- trigonal S4SnV in P-3m1, no. 164, ε_[1-100] = -1%, uniaxial: PBE+D3(BJ) (remark: doubtful) density of states within about 0.2 eV of the Fermi energy 0.274 states/eV per atom, spin polarization near the Fermi level 91.56 %
- hexagonal Br3Ru in P6_3/mcm, no. 193, (0001) in-plane biaxial strain of +1.2%: r2SCAN+rVV10 density of states within about 0.2 eV of the Fermi energy 0.707 states/eV per atom
- rhombohedral Ge2PbSi in R3m, no. 160: PW91 density of states within about 0.2 eV of the Fermi energy 0.160 states/eV per atom, mean carrier speed at the Fermi energy 6.083 10⁵ m/s
- RbBi2 in Fd-3m, +2% biaxial strain in the (001) plane, other dimensions held: revPBE (remark: doubtful: the k-mesh, or the interpolation on it, may be too coarse) density of states within about 0.2 eV of the Fermi energy 0.675 states/eV per atom
- monoclinic Ge2PdW in P2_1, no. 4: revPBE density of states within about 0.2 eV of the Fermi energy 0.329 states/eV per atom
- trigonal S3SeWZr in P3m1, no. 156: GFN1-xTB (tight binding) (remark: doubtful: it relaxed to a cell whose proportions differ from the given one's by over 8%) density of states within about 0.2 eV of the Fermi energy 0.196 states/eV per atom
- hexagonal AgAu2 in P6_3/mmc, no. 194, at the lattice parameters of Au2In: DFT (PBEsol) density of states within about 0.2 eV of the Fermi energy 0.275 states/eV per atom
- cubic GeTa in F-43m, no. 216: DFT (PBEsol) density of states within about 0.2 eV of the Fermi energy 0.834 states/eV per atom, mean carrier speed at the Fermi energy 3.770 10⁵ m/s
- tetragonal B2CoPt in I-4m2, no. 119, (001) in-plane biaxial strain of +1.5%: DFT (PBEsol) density of states within about 0.2 eV of the Fermi energy 0.260 states/eV per atom
- monoclinic CHf2N3V2 in C2/m, no. 12, (100) in-plane biaxial strain of +2%: DFT (PBEsol) density of states within about 0.2 eV of the Fermi energy 0.539 states/eV per atom, E_strain 13.24 meV per atom, mean biaxial stress (tension positive) 10.07 GPa
- BaPt5 in P6/mmm, -1.5% biaxial strain in the (0001) plane: LAK density of states within about 0.2 eV of the Fermi energy 0.609 states/eV per atom, E_strain 5.682 meV per atom, mean biaxial stress (tension positive) -2.884 GPa
- LiRuZn2 in Fm-3m: r2SCAN meta-GGA density of states within about 0.2 eV of the Fermi energy 0.415 states/eV per atom, mean carrier speed at the Fermi energy 5.611 10⁵ m/s
- orthorhombic AsNbPTa in Imm2, no. 44: DFT (PBEsol) density of states within about 0.2 eV of the Fermi energy 0.148 states/eV per atom
- Sr4Ga2PN in Amm2: DFT (PBE) density of states within about 0.2 eV of the Fermi energy 0.493 states/eV per atom
- orthorhombic AuIn8Pd in C222, no. 21: DFT (PBEsol) density of states within about 0.2 eV of the Fermi energy 0.441 states/eV per atom
- monoclinic Cr2ReWZr2 in C2/m, no. 12, at the lattice parameters of Zr2V2WRe: PBE+rVV10L density of states within about 0.2 eV of the Fermi energy 0.608 states/eV per atom
- cubic Co3Mn in Pm-3m, no. 221: DFT (PBEsol) density of states within about 0.2 eV of the Fermi energy 1.406 states/eV per atom, mean carrier speed at the Fermi energy 2.796 10⁵ m/s, spin polarization near the Fermi level 35.90 %, G_Hill 164.9 GPa, modulus of elasticity (Hill average) 381.6 GPa, elastic stiffness c11 327.6 GPa
- rhombohedral AuTe2Y in R3m, no. 160: r2SCAN meta-GGA (remark: doubtful) density of states within about 0.2 eV of the Fermi energy 0.197 states/eV per atom
- FeSe, sheet: PW91 (remark: doubtful) density of states within about 0.2 eV of the Fermi energy 0.712 states/eV per atom
- Sn4Ge3 in C2/m: r2SCAN+rVV10 density of states within about 0.2 eV of the Fermi energy 0.443 states/eV per atom
- orthorhombic FNbP in Cmmm, no. 65: DFT (PBEsol) density of states within about 0.2 eV of the Fermi energy 0.541 states/eV per atom
- rhombohedral CGe2Pb in R3m, no. 160: DFT (PBEsol) density of states within about 0.2 eV of the Fermi energy 0.110 states/eV per atom
- hcp Mg in P6_3/mmc, no. 194, at 1 GPa: DFT (PBE) density of states within about 0.2 eV of the Fermi energy 0.425 states/eV per atom, ħω_p (directional average) 7.747 eV, unscreened plasma energy in the basal plane 7.563 eV, Drude ħω_p (c-axis component) 8.102 eV, ⟨ρλ⟩ (orientational average) 9.428 10⁻¹⁶ Ω m², resistivity–mean free path product in the basal plane 9.711 10⁻¹⁶ Ω m²
- hexagonal AlCu in P-6m2, no. 187: DFT (PBEsol) density of states within about 0.2 eV of the Fermi energy 0.245 states/eV per atom, mean carrier speed at the Fermi energy 8.220 10⁵ m/s